Simulation summary

Formula & Symmetry & Functional & Average QTAIM atomic volume of Cs [Å^3] & Average QTAIM atomic volume of Re [Å^3] & Average QTAIM atomic volume of Br [Å^3] \\
\hline
CsReBr$_6$ & C2/c & r2SCAN+rVV10 & 35.6 & 14.3 & 33.1 \\